Computed values

LDA gives a nanosheet of ordered Sn0.5Ge0.5SSe (Pm) (1 ML) (remark: doubtful) an ionization potential of 6.22 eV.
WC gives rock-salt barium sulfide(110) (Fm-3m) (d_slab = 17.8 Å) an ionization potential of 3.80 eV. In the lab, BaS (cubic, Fm-3m) shows an ionisation energy of 4.9 eV (298 K, photoelectric threshold).
PBE+D3(BJ) gives a nanosheet of 3R-zirconium dichloride (2 monolayers) an ionization potential of 3.97 eV.
optB88-vdW predicts that AlBN2(010) (Cm) (d_slab = 4.0 Å) has an ionization potential of 4.97 eV.
HSE gives ordered Sc0.5Al0.5N(110) (P4/mmm) (d_slab = 12.9 Å) an ionization potential of 4.26 eV.
BLYP+D3(BJ) gives a sheet of In2SeS (R3m) (2 layers) (remark: doubtful) an ionization potential of 5.74 eV.
LDA gives ScYN2(110) (P4/mmm) (d_slab = 9.5 Å) an ionization potential of 3.50 eV.
LDA gives the (010) surface of MgZnO2 (Pmc21) (5.6 Å film) an ionization potential of 5.70 eV.
GGA-PBE predicts that the (11-20) surface of ScNbCo2Sb2 (R3m) (4.2 Å film) has an ionization potential of 3.79 eV.
LDA gives a nanosheet of Ga4In2SeS5 (remark: doubtful) an ionization potential of 6.21 eV.
PBE+U gives a slab model of the (100) surface of ordered Zr0.5Ti0.5O2 (t ≈ 8 Å, outermost O atoms replaced with Se) an ionization potential of 6.96 eV.
HSE06@PBE gives potassium fluoride(110) (Fm-3m) (d_slab = 15.0 Å) an ionization potential of 7.42 eV. In experiments on KF (Fm-3m), the ionisation energy is 10.44 eV (photoelectric threshold).
r²SCAN gives Na2KAsO4(100) (I-42m) (d_slab = 5.7 Å) an ionization potential of 6.19 eV.
r²SCAN gives InSc3YN5(010) (Imm2) (d_slab = 6.9 Å) an ionization potential of 3.83 eV.
GGA-PBE gives CuPt-ordered In0.5Ga0.5Sb(11-20) (d_slab = 8.9 Å) an ionization potential of 4.52 eV.
HSE predicts that the (10-10) surface of wurtzite InSb (P63mc) (15.7 Å film) has an ionization potential of 4.83 eV. When InSb (F-43m) is measured, the ionisation energy is 4.8 eV (photoemission threshold).